Computed values

Crystal & Symmetry & Case & Method & Remark & Result \\
\hline
diamond cubic Si & Fd-3m & In on Si's site next to interstitial Li, charge 0, atom: Si with 3 Si at 2.32 to 2.33 Å and 1 In at 2.46 Å, 2.5 Å from the defect & HSE06 ΔSCF on r²SCAN geometries & such values missed their lab check; one k-point can split like atoms by about 0.3 eV; the frozen core may make Si's shifts 10 to 20% too large & Si 2p core-level shift relative to the perfect crystal -0.46 eV \\
Ni at the Σ11 (113)[1-10] symmetric tilt grain boundary in fcc Cu & - & one solute atom per 0.85 nm² & r2SCAN meta-GGA & not checked against measurements & surface segregation energy from a substitutional site in bulk Cu, solute at its most stable site on either fracture surface (negative if bound) -0.01 eV \\
one Au atom on free-standing monolayer 1H-MoS2 with one S vacancy in the upper face, at 4% biaxial tension & - & - & RPBE on r²SCAN+rVV10 geometries & the same calculation in r2SCAN+rVV10 missed its lab check & Eb at the lowest-energy site, relative to the free atom (positive = bound) 2.43 eV; saddle-point energy for passing through, measured from the free-atom limit 1.96 eV; energy of the lowest-energy site referenced to the adatom on the pristine sheet -2.05 eV; ΔETS for passing through the sheet (ref. adatom on pristine sheet) 2.34 eV \\
amorphous In-Ga-Zn oxide (In:Ga:Zn = 4:2:3) & - & Ga atom (neighbours O at 1.83, 1.89, 1.91, 1.99 and 2.17 Å; nearest metal Zn at 2.86 Å), defect-free, quenched sample 2 & r2SCAN meta-GGA & not checked against measurements; a learned potential made the glass & initial-state ΔBE(Ga 1s) vs. the Ga mean in the defect-free film 0.10 eV \\
m-HfO₂ (120) twin boundary & - & - & r2SCAN meta-GGA & not checked against measurements; a lower structure may exist & work of separation into two free surfaces 1.97 J m⁻² \\
gaseous WCl3(NH2) & - & name: amidotrichlorotungsten & r²SCAN-D4//ωB97X-D3(BJ) & the singlet is spin-contaminated, so the true gap is probably about twice this & electronic energy difference (singlet minus triplet) 0.26 eV \\
alpha-quartz SiO₂ & - & interstitial N atom (Nᵢ), total magnetic moment 1 μB for q = -2 and 0 μB for q = -3, metastable configuration at q = -3 & DD-r²SCAN & one charge is never the lowest (negative U); an unsure charge correction & (2−/3−) defect level above the top of the valence band 8.70 eV; (2−/3−) defect level below the bottom of the conduction band 1.88 eV \\
amorphous oxide with a metal composition of In:Ga:Zn = 1:1:2 & - & Zn atom (bonded to 4 O at 1.92 to 1.97 Å), defect-free, melt-quenched sample 5 & LAK on r²SCAN geometries & such values missed their lab check; a learned potential made the glass & zinc-67 quadrupolar coupling C_Q 24.7 MHz \\
zinc-blende GaAs & F-43m & Sr on Ga's site, charge -1, Sr relaxed off the site, no free-carrier scattering, 1e20 defects/cm³ & PBEsol (partly with r²SCAN force constants) + T-matrix and Boltzmann transport & the same calculation in r2SCAN missed its lab check on dopants that give free carriers; from a small supercell, whose images affect the defect strongly; rough, as an atom is too loosely held to be harmonic & average phonon-defect scattering rate at 0.5 THz due to the mass difference only 0.00092 ns⁻¹; average phonon-defect scattering rate at 1 THz due to the mass difference only 0.020 ns⁻¹; average phonon-defect scattering rate at 1.5 THz due to the mass difference only 0.24 ns⁻¹; average phonon-defect scattering rate at 2 THz due to the mass difference only 2.1 ns⁻¹; average phonon-defect scattering rate at 3 THz due to the mass difference only 2.2 ns⁻¹; average phonon-defect scattering rate at 4 THz due to the mass difference only 0.49 ns⁻¹ \\
am-InGaZnO₄ & - & In atom (bonded to 5 O; to 6 O without the defect; 2.33 Å from the defect) at an O vacancy (charge +2; the missing O was bonded to 2 In and 1 Zn; nearest metals Zn at 2.0 Å, In at 2.1 Å, In at 2.3 Å, Zn at 2.7 Å and Zn at 3.1 Å) & r2SCAN meta-GGA & not checked against measurements; a learned potential made the glass; without the cell's charged background, about 0.2 eV higher per unit of positive charge; with the core hole its sign may differ & initial-state ΔBE(In 1s) vs. the In mean in the defect-free film 0.20 eV; initial-state In 1s core-level binding energy shift relative to the same atom in the defect-free structure 0.33 eV \\
reaction MoO2Cl2* + Si* → MoO2Cl* + SiCl* on Si-terminated hexagonal MoSi2(10-11) & - & - & rev-vdW-DF2 & this method missed its lab check & reaction barrier referenced to the separately adsorbed reactants 0.95 eV \\
SiH₃SiH₂* → SiH₃* + SiH₂* on Ru(10-15) & - & - & harmonic transition-state theory on rev-vdW-DF2 & this method missed its lab check on barriers; an adsorbate has partly split; a lower path, on which other bonds change too, may exist & 200 °C forward rate constant, log10(k/s⁻¹) 9.6; 300 °C forward rate constant, log10(k/s⁻¹) 10.2; 400 °C forward rate constant, log10(k/s⁻¹) 10.6 \\
gaseous ReO2H⁻ & - & anion of: hydridodioxorhenium & ωB97M-V//ωB97X-D3(BJ) & - & spin multiplicity of the ground state 2 \\
pristine NiAl (110) facet & - & C atom (in C4H10Ga; bonded to 2 H, C and Ga; one of 2 alike) of reacted GaEt3 (split into C4H10Ga (on Al and Ni) and C2H5 (on Al and Ni)), adsorption density 1.08 nm⁻² & r²SCAN on r²SCAN+rVV10 geometries & other products may be lower & initial-state Bader charge of C (no core hole) -0.30 e; Bader charge on core-ionised C, counting the hole's positive charge -1.17 e; core-hole-induced increase in the adsorbate's Bader electron count (overestimates CT) 0.62 \\
electron-induced heterolytic cleavage Si(O)H₂ → Si(O)H⁺ + H⁻ with isomerization of the cation in the gas phase & - & - & r²SCAN-D4//ωB97X-D3(BJ) & not checked against measurements & minimum energy thermochemically required for the reaction at 0 K 9.28 eV \\
a free-standing (010) film of 6 cation layers cut from polar orthorhombic (Pca21) Hf0.5Zr0.5O2 & - & polar axis c, Hf and Zr in alternate planes, with 2 NH3 taken up on each face per 27 Å² cell & one-shot HSE06 on r²SCAN+rVV10 orbitals and geometries & not checked against measurements & surface energy γ (mean of both faces, relative to the crystal and free NH3 at 0 K) 0.60 J m⁻²; excess energy over the bulk monoclinic (P21/c) polymorph and free NH₃ molecules at 0 K 231.3 meV per cation; relative energy of the parent bulk polymorph, referenced to bulk monoclinic P21/c 66.1 meV per cation; adsorption energy per NH₃ relative to the bare film (negative if favorable) -1.024 eV \\
clean α-Al₂O₃(0001) surface & - & surface O atom (bonded to 3 Al, and to Hf of the adsorbate; 0.2 Å below the adsorbate-free surface's top heavy atom; one of 2 alike) beside the adsorbed product of the step HfCl4 → HfCl3* + Cl*, adsorption density 0.73 nm⁻² & HSE06 ΔSCF on r²SCAN+rVV10 geometries & its lab check passed, but had no case like this; the product may have lower forms & O 1s core-level binding energy (CLBE, from the surface's pre-adsorption vacuum level, aligned to one measured peak) 536.08 eV; O 1s BE shift from the substrate signal 0.85 eV \\
hexagonal V₂AlC & No. 194 & interstitial Ru atom (Ruᵢ) & PBEsol on r²SCAN geometries & not checked against measurements & E_sol(Ru) vs. bulk Ru 3.08 eV \\
Si–N bond cleavage in SiH₃–NHSiH₃ (cluster model of H-rich nitride or polysilazane) by HF with H₃O⁺ in aqueous solution & - & microsolvated by 3 additional H2O, c(preassociated etchant) = 1 mol/L, associative path & ωB97M-V/SMD//B3LYP-D4 & this method missed its lab check; ωB97M-V's Si-N barriers are far below those from measured etch rates & Gibbs free energy barrier at 25 °C (largest rise from the reactants or any preceding minimum) 24.4 kJ mol⁻¹; decadic logarithm of the Eyring–Polanyi rate per bond in s⁻¹ at 25 °C with the pre-formed etchant complex at 1 mol dm⁻³ 8.5 \\
tetragonal TiAl & No. 123 & free-standing (110) slab, 0.7 nm thick,, indices of the four-atom cell, 5 atomic layers, both faces Al-terminated, 300 K, current along [001] & RPBE on rescaled r²SCAN geometries & not checked against measurements; functionals differ widely on its moments & ballistic conductance per unit width for a Fermi level shift of -0.2 eV 3.81 G₀/nm; ballistic conductance per unit width for a Fermi level shift of -0.1 eV 4.17 G₀/nm; ballistic conductance per unit width for a Fermi level shift of +0.1 eV 6.49 G₀/nm; ballistic conductance per unit width for a Fermi level shift of +0.2 eV 6.88 G₀/nm \\
amorphous Si₃N₄ with areal densities of 4.3 × 10¹⁴ NH₂/cm² and 4.3 × 10¹⁴ NH/cm² & - & surface Si atom (bonded to 4 N; 3.6 Å below the adsorbate-free surface's top heavy atom) beside intact adsorbed RuO4, adsorption density 0.86 nm⁻² & HSE06 ΔSCF on r²SCAN+rVV10 geometries & its lab check passed, but had no case like this; one small patch, and a learned potential made the glass; the surface is metastable, as it has a lower form; a bond of the surface opens & Si 2p3/2 core-level binding energy (CLBE, from the surface's pre-adsorption vacuum level, aligned to one measured peak) 105.46 eV; Si 2p3/2 BE shift from the substrate signal 0.20 eV \\
neutral Co atom interacting with a neutral Te atom in vacuum & - & lowest electronic state found, relative to the separated-atom limit & scalar-relativistic LDA & not checked against measurements & interaction energy ΔE_int at 0.3 Å 8696.9 eV; interaction energy ΔE_int at 0.35 Å 5861.6 eV; interaction energy ΔE_int at 0.4 Å 4095.5 eV; interaction energy ΔE_int at 0.45 Å 2943.1 eV; interaction energy ΔE_int at 0.5 Å 2105.4 eV; interaction energy ΔE_int at 0.6 Å 1122.1 eV \\
aqueous-phase transformation of the distorted octahedral complex [MgF(OH)(H₂O)₄] into the trigonal bipyramidal complex [MgF(OH)(H₂O)₃] (both singlets) & - & water in the balanced reaction taken as liquid & ωB97M-V/SMD//B3LYP-D4 with no outer waters & not checked against measurements & standard-state Gibbs free energy change (25 °C) -7.7 kJ mol⁻¹ \\
single N-for-O substitution in an amorphous oxide with cation composition In:Ga:Zn = 2:2:1 & - & Fermi level at the conduction band edge, reference states ½N₂ and ½O₂, oxygen site with original nearest neighbors Ga (1.79 Å) and In (2.10, 2.12 Å) & HSE06 (relaxed in HSE06) & a learned potential made the glass; not checked against measurements, and a related check on crystals missed; one site in one model & ΔEf (charge +1) 6.28 eV; ΔEf (charge 0) 4.56 eV; ΔEf (charge -1) 4.00 eV \\
gas-phase reaction SiBr(NMe2)3 → Si(NMe2)3 + Br & - & - & a collision-limit estimate on ωB97M-V//PBE0-D3(BJ) & not checked against measurements & common logarithm of an upper bound on the high-pressure-limit rate constant in s⁻¹ at 200 °C -30.1; common logarithm of an upper bound on the high-pressure-limit rate constant in s⁻¹ at 300 °C -21.9; common logarithm of an upper bound on the high-pressure-limit rate constant in s⁻¹ at 400 °C -16.1 \\
the reaction Co(CO)* → Co* + CO* on Co(0001) & - & - & r²SCAN+rVV10//rev-vdW-DF2 & this method puts whole depositions too far uphill & surface reaction energy ΔE, each adsorbate in its own cell -0.07 eV \\
aqueous conversion of [SiF3(OH)(H2O)] (trigonal bipyramidal, singlet) to [SiF3(OH)] (tetrahedral, singlet) & - & water in the balanced reaction taken as liquid & ωB97M-V/SMD//B3LYP-D4 with no outer waters & not checked against measurements & standard-state Gibbs free energy change (25 °C) -10.6 kJ mol⁻¹ \\
gaseous MoO(N(SiH3)2)(OH)Br2 & - & - & ωB97X-D3(BJ) & - & total dipole moment 2.74 D \\
pristine RuAl (110) facet & - & surface Ru atom (bonded to 6 Al and 4 Ru, and to C of the adsorbate; 0.1 Å above the adsorbate-free surface's top heavy atom; one of 2 alike) beside intact adsorbed CF2, adsorption density 1.00 nm⁻² & r²SCAN ΔSCF on r²SCAN+rVV10 geometries & its lab check passed, but had no case like this; at best metastable, as a reacted form is lower & Ru 3d5/2 BE shift from the substrate signal 0.28 eV; ΔBE_initial(Ru 3d5/2) vs. substrate peak 0.28 eV; screening component of the substrate-referenced ruthenium 3d5/2 binding-energy shift 0.00 eV \\
amorphous In-Ga-Zn oxide (In:Ga:Zn = 3:1:2) & - & O atom (bonded to 1 In, 1 Ga and 1 Zn; 2.00 Å from the defect) at interstitial H (charge -1; as a hydroxyl; nearest metals Zn at 2.5 Å, Ga at 2.9 Å, In at 2.9 Å, Ga at 2.9 Å and In at 3.0 Å) & HSE06 on r²SCAN geometries & such values missed their lab check; a learned potential made the glass; it may ionize in a larger cell; metals trap two of the electrons, and in HSE06 such forms are almost never as stable as charge +1 & ¹⁷O quadrupole coupling C_Q (eQV_zz/h) -4.49 MHz \\
vanadium substitutional V_Hf in free-standing ML 1T-HfS₂ & - & - & rev-vdW-DF2 & such values missed their lab check & (0/1−) defect level above the top of the valence band 0.71 eV; (0/1−) defect level below the bottom of the conduction band 0.51 eV; (0/-1) charge transition level relative to the vacuum level -5.81 eV; (1−/2−) defect level above the top of the valence band 1.48 eV; (1−/2−) defect level below the bottom of the conduction band -0.26 eV; (-1/-2) charge transition level relative to the vacuum level -5.04 eV \\
AlH(N(CH₃)₃)* on Al-terminated Al₃Ti(110) & - & - & rev-vdW-DF2 & - & minimum adsorbate–surface Al–Ti distance 2.59 Å; shortest bond between an Al atom of the adsorbate and an Al atom of the surface 2.62 Å; minimum adsorbate–surface H–Al distance 1.89 Å; Al–N bond length in the adsorbate 2.08 Å; C–N bond length in the adsorbate 1.49 Å; Al–H bond length in the adsorbate 1.74 Å \\